First-principles data

A sheet of SnSSe was studied in PBEsol, where its computed band gap equals 0.80 eV.